Calculated properties

Q: What does r2SCAN give for Hf18Si19 in #59?
A: The ρ_calc is 10.00 g/cm³, the signed distance to the hull of all other phases (positive above) is 4 meV/atom, the cohesive energy Ec is 6.32 eV atom⁻¹ and the total DOS at the Fermi energy is 0.23 per eV per atom.

Q: What does r2SCAN give for BeAl2GeN4 in I-42m?
A: The ρ_calc is 4.03 g/cm³, the signed distance to the hull of all other phases (positive above) is 36 meV/atom and the cohesive energy Ec is 5.41 eV atom⁻¹.

Task: estimate the r2SCAN result for YPd5Si in P4/mmm.
Answer: ρ_calc 9.44 g/cm³, signed distance to the hull of all other phases (positive above) -5 meV/atom, cohesive energy Ec 5.02 eV atom⁻¹ and total DOS at the Fermi energy 0.14 per eV per atom

Q: What does r2SCAN+rVV10 give for CCdI2O2 in #2?
A: The ρ_calc is 4.39 g/cm³ and the cohesive energy Ec is 3.96 eV atom⁻¹.

Q: What does PBEsol give for As2CsCuNi12Zn9 in #123?
A: The ρ_calc is 8.17 g/cm³, the signed distance to the hull of all other phases (positive above) is 17 meV/atom and the total DOS at the Fermi energy is 0.40 per eV per atom.

Q: What does r2SCAN give for CuGeNi in #194?
A: The ρ_calc is 8.90 g/cm³, the signed distance to the hull of all other phases (positive above) is 80 meV/atom, the cohesive energy Ec is 4.23 eV atom⁻¹ and the total DOS at the Fermi energy is 0.30 per eV per atom.

Task: estimate the PBEsol result for MoPd in #129.
Answer: ρ_calc 11.33 g/cm³, signed distance to the hull of all other phases (positive above) 43 meV/atom and total DOS at the Fermi energy 0.65 per eV per atom

Q: What does r2SCAN give for AsLaP4 in #11?
A: The ρ_calc is 4.05 g/cm³, the signed distance to the hull of all other phases (positive above) is 4 meV/atom and the cohesive energy Ec is 4.07 eV atom⁻¹.